Calculated properties

## thin-film AlN(0001) capacitor (wurtzite phase, LaO-terminated LaNiO3(001) electrodes, short-circuited), 8 cation planes thick, cubic perovskite LaNiO3 strained to fit the film, abrupt single-domain model, planes counted from the interface that the polarization points away from
r2SCAN+rVV10 results
remark: not checked against measurements; an electrode reconstructed
out-of-plane polar cation–anion displacement in cation layer 1: 0.55 Å
out-of-plane polar cation–anion displacement in cation layer 2: 0.50 Å
out-of-plane polar cation–anion displacement in cation layer 3: 0.51 Å
out-of-plane polar cation–anion displacement in cation layer 4: 0.50 Å
out-of-plane polar cation–anion displacement in cation layer 5: 0.50 Å
out-of-plane polar cation–anion displacement in cation layer 6: 0.50 Å

## metal-ferroelectric-metal stack of (001)-oriented P4mm PbTiO3 and Rh(001) electrodes at zero bias, 17 cation planes thick, ending in PbO, fcc Rh strained to fit the film, abrupt single-domain model, planes counted from the interface that the polarization points away from
r2SCAN+rVV10 results
remark: not checked against measurements
out-of-plane polar cation–anion displacement in cation layer 1: 0.51 Å
out-of-plane polar cation–anion displacement in cation layer 2: 0.32 Å
out-of-plane polar cation–anion displacement in cation layer 3: 0.47 Å
out-of-plane polar cation–anion displacement in cation layer 4: 0.34 Å
out-of-plane polar cation–anion displacement in cation layer 5: 0.47 Å
out-of-plane polar cation–anion displacement in cation layer 6: 0.34 Å

## tetragonal PbTiO3(001) film (space group P4mm) between two short-circuited SrO-terminated SrRuO3(001) electrodes, 9 cation planes thick, ending in TiO2, cubic perovskite SrRuO3 strained to fit the film, abrupt single-domain model, polarity named as it started, planes counted from the interface that the polarization points away from
r2SCAN+rVV10 results
remark: not checked against measurements; the film lost most of its polarization as it relaxed
out-of-plane polar cation–anion displacement in cation layer 1: 0.02 Å
out-of-plane polar cation–anion displacement in cation layer 2: 0.01 Å
out-of-plane polar cation–anion displacement in cation layer 3: 0.00 Å
out-of-plane polar cation–anion displacement in cation layer 4: 0.01 Å
out-of-plane polar cation–anion displacement in cation layer 5: 0.00 Å
out-of-plane polar cation–anion displacement in cation layer 6: 0.00 Å

## hexagonal wurtzite AlN(0001) slab between the C-terminated (111) surfaces of two TiC electrodes shorted together, thickness: 8 cation planes, electrodes: TiC (B1) strained to the film, model: abrupt single-domain, plane numbering: along P
r2SCAN+rVV10 results
remark: not checked against measurements
out-of-plane polar cation–anion displacement in cation layer 1: 0.60 Å
out-of-plane polar cation–anion displacement in cation layer 2: 0.63 Å
out-of-plane polar cation–anion displacement in cation layer 3: 0.62 Å
out-of-plane polar cation–anion displacement in cation layer 4: 0.62 Å
out-of-plane polar cation–anion displacement in cation layer 5: 0.62 Å
out-of-plane polar cation–anion displacement in cation layer 6: 0.62 Å

## a shorted capacitor of tetragonal (P4mm) BaTiO3 (001) between TiC(001) electrodes, 17 cation planes thick, ending in TiO2, rock-salt TiC strained to fit the film, abrupt single-domain model, planes counted from the interface that the polarization points away from
r2SCAN+rVV10 results
remark: not checked against measurements; the electrode is strained by up to 8.2%
out-of-plane polar cation–anion displacement in cation layer 1: 0.12 Å
out-of-plane polar cation–anion displacement in cation layer 2: 0.04 Å
out-of-plane polar cation–anion displacement in cation layer 3: 0.09 Å
out-of-plane polar cation–anion displacement in cation layer 4: 0.07 Å
out-of-plane polar cation–anion displacement in cation layer 5: 0.09 Å
out-of-plane polar cation–anion displacement in cation layer 6: 0.07 Å

## zero-bias MIM junction of FE Hf0.5Zr0.5O2(111) (Pca2_1) with Ru(0001) on both sides, 6 cation planes thick, ordered alloy, hcp Ru strained to fit the film, abrupt single-domain model, polarization counted from cubic fluorite, polarized from bottom to top, with one O vacancy just under cation plane 2 from the bottom (by its place in the cubic fluorite), on a site that is fourfold in the bulk, one per 45 Å², neutral cell, planes counted from the interface that the polarization points away from
r2SCAN+rVV10 results
remark: not checked against measurements
out-of-plane polar cation–anion displacement in cation layer 1: -0.05 Å
out-of-plane polar cation–anion displacement in cation layer 2: 0.21 Å
out-of-plane polar cation–anion displacement in cation layer 3: 0.23 Å
out-of-plane polar cation–anion displacement in cation layer 4: 0.23 Å
out-of-plane polar cation–anion displacement in cation layer 5: 0.23 Å
out-of-plane polar cation–anion displacement in cation layer 6: 0.29 Å

## zero-bias MIM junction of FE Hf0.5Zr0.5O2(111) (Pca2_1) with Ti(0001) on both sides, 6 cation planes thick, ordered alloy, hcp Ti strained to fit the film, abrupt single-domain model, polarization counted from cubic fluorite, planes counted from the interface that the polarization points away from
r2SCAN+rVV10 results
remark: not checked against measurements; the electrode is strained by up to 7.9%; an electrode reconstructed
out-of-plane polar cation–anion displacement in cation layer 1: 0.19 Å
out-of-plane polar cation–anion displacement in cation layer 2: 0.18 Å
out-of-plane polar cation–anion displacement in cation layer 3: 0.18 Å
out-of-plane polar cation–anion displacement in cation layer 4: 0.18 Å
out-of-plane polar cation–anion displacement in cation layer 5: 0.18 Å
out-of-plane polar cation–anion displacement in cation layer 6: -0.04 Å

## metal-ferroelectric-metal stack of (001)-oriented P4mm PbTiO3 and Pt(001) electrodes at zero bias, 17 cation planes thick, ending in PbO, fcc Pt strained to fit the film, abrupt single-domain model, with Sr in place of all the outermost cations at its top interface, polarized away from the top interface, planes counted from the interface that the polarization points away from
r2SCAN+rVV10 results
remark: not checked against measurements
out-of-plane polar cation–anion displacement in cation layer 1: 0.64 Å
out-of-plane polar cation–anion displacement in cation layer 2: 0.35 Å
out-of-plane polar cation–anion displacement in cation layer 3: 0.40 Å
out-of-plane polar cation–anion displacement in cation layer 4: 0.31 Å
out-of-plane polar cation–anion displacement in cation layer 5: 0.41 Å
out-of-plane polar cation–anion displacement in cation layer 6: 0.31 Å

## metal-ferroelectric-metal stack of (001)-oriented P4mm BaTiO3 and Pt(001) electrodes at zero bias, 13 cation planes thick, ending in TiO2, fcc Pt strained to fit the film, abrupt single-domain model, planes counted from the interface that the polarization points away from
r2SCAN+rVV10 results
remark: not checked against measurements
out-of-plane polar cation–anion displacement in cation layer 1: 0.01 Å
out-of-plane polar cation–anion displacement in cation layer 2: 0.07 Å
out-of-plane polar cation–anion displacement in cation layer 3: 0.09 Å
out-of-plane polar cation–anion displacement in cation layer 4: 0.07 Å
out-of-plane polar cation–anion displacement in cation layer 5: 0.09 Å
out-of-plane polar cation–anion displacement in cation layer 6: 0.07 Å

## shorted MIM structure with TiN(001) plates and a (001)-oriented P4mm BaTiO3 insulator, 16 cation planes thick, ending in TiO2 below and BaO above, rock-salt TiN strained to fit the film, abrupt single-domain model, polarized away from the top interface, planes counted from the interface that the polarization points away from
r2SCAN+rVV10 results
remark: not checked against measurements; the electrode is strained by up to 6.1%
out-of-plane polar cation–anion displacement in cation layer 1: 0.61 Å
out-of-plane polar cation–anion displacement in cation layer 2: 0.27 Å
out-of-plane polar cation–anion displacement in cation layer 3: 0.23 Å
out-of-plane polar cation–anion displacement in cation layer 4: 0.20 Å
out-of-plane polar cation–anion displacement in cation layer 5: 0.16 Å
out-of-plane polar cation–anion displacement in cation layer 6: 0.17 Å

## hexagonal wurtzite AlN(0001) slab between the O-terminated (101) surfaces of two IrO2 electrodes shorted together, 8 cation planes thick, rutile IrO2 strained to fit the film, single domain, polarized from bottom to top, with one N moved from the film's outermost layer into the electrode at the top interface, one per 50 Å², neutral cell, planes counted from the interface that the polarization points away from
r2SCAN+rVV10 results
remark: not checked against measurements; an electrode reconstructed; the vacancy moved or changed its form; the defect is spread over several sites
out-of-plane polar cation–anion displacement in cation layer 1: 0.98 Å
out-of-plane polar cation–anion displacement in cation layer 2: 0.57 Å
out-of-plane polar cation–anion displacement in cation layer 3: 0.57 Å
out-of-plane polar cation–anion displacement in cation layer 4: 0.57 Å
out-of-plane polar cation–anion displacement in cation layer 5: 0.57 Å
out-of-plane polar cation–anion displacement in cation layer 6: 0.57 Å

## shorted capacitor of wurtzite Al0.67Sc0.33N (0001) on Ti-ended TiN(111) and under Al(111), 8 cation planes thick, ordered alloy with zigzag chains of the rarer cation, rock-salt TiN and fcc Al strained to fit the film, abrupt single-domain model, polarized away from the top interface, planes counted from the interface that the polarization points away from
r2SCAN+rVV10 results
remark: not checked against measurements; the bottom electrode is strained by up to 5.6%; an electrode reconstructed
out-of-plane polar cation–anion displacement in cation layer 1: 0.51 Å
out-of-plane polar cation–anion displacement in cation layer 2: 0.53 Å
out-of-plane polar cation–anion displacement in cation layer 3: 0.53 Å
out-of-plane polar cation–anion displacement in cation layer 4: 0.53 Å
out-of-plane polar cation–anion displacement in cation layer 5: 0.53 Å
out-of-plane polar cation–anion displacement in cation layer 6: 0.53 Å

## a shorted capacitor of polar (Pca21) Hf0.5Zr0.5O2 (111) between Pt(111) electrodes, 6 cation planes thick, ordered alloy, fcc Pt strained to fit the film, abrupt single-domain model, polarization counted from cubic fluorite, planes counted from the interface that the polarization points away from
r2SCAN+rVV10 results
remark: not checked against measurements; an electrode reconstructed
out-of-plane polar cation–anion displacement in cation layer 1: 0.13 Å
out-of-plane polar cation–anion displacement in cation layer 2: 0.17 Å
out-of-plane polar cation–anion displacement in cation layer 3: 0.17 Å
out-of-plane polar cation–anion displacement in cation layer 4: 0.17 Å
out-of-plane polar cation–anion displacement in cation layer 5: 0.17 Å
out-of-plane polar cation–anion displacement in cation layer 6: 0.23 Å

## tetragonal BaTiO3(001) film (space group P4mm) between two short-circuited SrO-terminated SrRuO3(001) electrodes, 25 cation planes thick, ending in TiO2, cubic perovskite SrRuO3 strained to fit the film, abrupt single-domain model, planes counted from the interface that the polarization points away from
r2SCAN+rVV10 results
remark: not checked against measurements
out-of-plane polar cation–anion displacement in cation layer 1: 0.11 Å
out-of-plane polar cation–anion displacement in cation layer 2: 0.10 Å
out-of-plane polar cation–anion displacement in cation layer 3: 0.11 Å
out-of-plane polar cation–anion displacement in cation layer 4: 0.09 Å
out-of-plane polar cation–anion displacement in cation layer 5: 0.11 Å
out-of-plane polar cation–anion displacement in cation layer 6: 0.09 Å

## a shorted capacitor of tetragonal (P4mm) BaTiO3 (001) between V(001) electrodes, 17 cation planes thick, ending in BaO, bcc V strained to fit the film, abrupt single-domain model, polarity named as it started, planes counted from the interface that the polarization points away from
r2SCAN+rVV10 results
remark: not checked against measurements; the electrode is strained by up to 5.9%; the film lost most of its polarization as it relaxed
out-of-plane polar cation–anion displacement in cation layer 1: 0.51 Å
out-of-plane polar cation–anion displacement in cation layer 2: 0.22 Å
out-of-plane polar cation–anion displacement in cation layer 3: 0.18 Å
out-of-plane polar cation–anion displacement in cation layer 4: 0.17 Å
out-of-plane polar cation–anion displacement in cation layer 5: 0.13 Å
out-of-plane polar cation–anion displacement in cation layer 6: 0.13 Å

## a shorted capacitor of tetragonal (P4mm) PbTiO3 (001) between Rh-ended RhAl(001) electrodes, 17 cation planes thick, ending in PbO, CsCl-type RhAl strained to fit the film, abrupt single-domain model, planes counted from the interface that the polarization points away from
r2SCAN+rVV10 results
remark: not checked against measurements; the electrode is strained by up to 7.8%
out-of-plane polar cation–anion displacement in cation layer 1: 0.53 Å
out-of-plane polar cation–anion displacement in cation layer 2: 0.31 Å
out-of-plane polar cation–anion displacement in cation layer 3: 0.46 Å
out-of-plane polar cation–anion displacement in cation layer 4: 0.33 Å
out-of-plane polar cation–anion displacement in cation layer 5: 0.46 Å
out-of-plane polar cation–anion displacement in cation layer 6: 0.33 Å

## short-circuited W(110)/wurtzite AlN(0001)/W(110) capacitor, 8 cation planes thick, bcc W strained to fit the film, abrupt single-domain model, planes counted from the interface that the polarization points away from
r2SCAN+rVV10 results
remark: not checked against measurements
out-of-plane polar cation–anion displacement in cation layer 1: 0.60 Å
out-of-plane polar cation–anion displacement in cation layer 2: 0.60 Å
out-of-plane polar cation–anion displacement in cation layer 3: 0.60 Å
out-of-plane polar cation–anion displacement in cation layer 4: 0.60 Å
out-of-plane polar cation–anion displacement in cation layer 5: 0.60 Å
out-of-plane polar cation–anion displacement in cation layer 6: 0.60 Å

## short-circuited W(111)/ZrO2(111)/W(111) capacitor with the film in the ferroelectric Pca2_1 phase, 6 cation planes thick, bcc W strained to fit the film, abrupt single-domain model, polarization counted from cubic fluorite, planes counted from the interface that the polarization points away from
r2SCAN+rVV10 results
remark: not checked against measurements; the electrode is strained by up to 7.2%
out-of-plane polar cation–anion displacement in cation layer 1: 0.20 Å
out-of-plane polar cation–anion displacement in cation layer 2: 0.18 Å
out-of-plane polar cation–anion displacement in cation layer 3: 0.18 Å
out-of-plane polar cation–anion displacement in cation layer 4: 0.18 Å
out-of-plane polar cation–anion displacement in cation layer 5: 0.19 Å
out-of-plane polar cation–anion displacement in cation layer 6: 0.25 Å

## a shorted capacitor of wurtzite Al0.67Sc0.33N (0001) between Nb(110) electrodes, 8 cation planes thick, ordered alloy with zigzag chains of the rarer cation, bcc Nb strained to fit the film, abrupt single-domain model, planes counted from the interface that the polarization points away from
r2SCAN+rVV10 results
remark: not checked against measurements; the electrode is strained by up to 5.1%
out-of-plane polar cation–anion displacement in cation layer 1: 0.55 Å
out-of-plane polar cation–anion displacement in cation layer 2: 0.51 Å
out-of-plane polar cation–anion displacement in cation layer 3: 0.51 Å
out-of-plane polar cation–anion displacement in cation layer 4: 0.51 Å
out-of-plane polar cation–anion displacement in cation layer 5: 0.51 Å
out-of-plane polar cation–anion displacement in cation layer 6: 0.51 Å

## a shorted capacitor of wurtzite Al0.67Sc0.33N (0001) between Pt(110) electrodes, 8 cation planes thick, ordered alloy with zigzag chains of the rarer cation, fcc Pt strained to fit the film, abrupt single-domain model, planes counted from the interface that the polarization points away from
r2SCAN+rVV10 results
remark: not checked against measurements; the electrode is strained by up to 6.5%
out-of-plane polar cation–anion displacement in cation layer 1: 0.42 Å
out-of-plane polar cation–anion displacement in cation layer 2: 0.50 Å
out-of-plane polar cation–anion displacement in cation layer 3: 0.50 Å
out-of-plane polar cation–anion displacement in cation layer 4: 0.50 Å
out-of-plane polar cation–anion displacement in cation layer 5: 0.50 Å
out-of-plane polar cation–anion displacement in cation layer 6: 0.49 Å

## a shorted capacitor of tetragonal (P4mm) KNbO3 (001) between Au(001) electrodes, 17 cation planes thick, ending in KO, fcc Au strained to fit the film, abrupt single-domain model, planes counted from the interface that the polarization points away from
r2SCAN+rVV10 results
remark: not checked against measurements
out-of-plane polar cation–anion displacement in cation layer 1: 0.27 Å
out-of-plane polar cation–anion displacement in cation layer 2: 0.09 Å
out-of-plane polar cation–anion displacement in cation layer 3: 0.10 Å
out-of-plane polar cation–anion displacement in cation layer 4: 0.13 Å
out-of-plane polar cation–anion displacement in cation layer 5: 0.08 Å
out-of-plane polar cation–anion displacement in cation layer 6: 0.13 Å

## metal-ferroelectric-metal stack of (001)-oriented P4mm KNbO3 and Pd(001) electrodes at zero bias, 17 cation planes thick, ending in KO, fcc Pd strained to fit the film, abrupt single-domain model, planes counted from the interface that the polarization points away from
r2SCAN+rVV10 results
remark: not checked against measurements
out-of-plane polar cation–anion displacement in cation layer 1: 0.31 Å
out-of-plane polar cation–anion displacement in cation layer 2: 0.07 Å
out-of-plane polar cation–anion displacement in cation layer 3: 0.09 Å
out-of-plane polar cation–anion displacement in cation layer 4: 0.11 Å
out-of-plane polar cation–anion displacement in cation layer 5: 0.07 Å
out-of-plane polar cation–anion displacement in cation layer 6: 0.12 Å

## short-circuited Rh(111)/wurtzite ZnO(0001)/Rh(111) capacitor, monodomain ferroelectric 8 cation layers thick, fcc Rh strained to be commensurate with it, sharp interfaces, layers indexed from the interface where P points into the film
r2SCAN+rVV10 results
remark: not checked against measurements
out-of-plane polar cation–anion displacement in cation layer 1: 0.61 Å
out-of-plane polar cation–anion displacement in cation layer 2: 0.64 Å
out-of-plane polar cation–anion displacement in cation layer 3: 0.64 Å
out-of-plane polar cation–anion displacement in cation layer 4: 0.64 Å
out-of-plane polar cation–anion displacement in cation layer 5: 0.64 Å
out-of-plane polar cation–anion displacement in cation layer 6: 0.64 Å

## zero-bias MIM junction of FE ZrO2(111) (Pca2_1) with Ru(0001) on both sides, 6 cation planes thick, hcp Ru strained to fit the film, abrupt single-domain model, polarization counted from cubic fluorite, polarized from bottom to top, with one O vacancy in the outermost layer at the bottom interface, one per 46 Å², neutral cell, planes counted from the interface that the polarization points away from
r2SCAN+rVV10 results
remark: not checked against measurements
out-of-plane polar cation–anion displacement in cation layer 1: 0.16 Å
out-of-plane polar cation–anion displacement in cation layer 2: 0.19 Å
out-of-plane polar cation–anion displacement in cation layer 3: 0.19 Å
out-of-plane polar cation–anion displacement in cation layer 4: 0.19 Å
out-of-plane polar cation–anion displacement in cation layer 5: 0.19 Å
out-of-plane polar cation–anion displacement in cation layer 6: 0.24 Å